Simulation summary

Within PBEsol, a neutral Zr vacancy in ZrCuSiP (P4/nmm) (32-atom cell, from the pure elements) is found to have an E_form of 4.84 eV.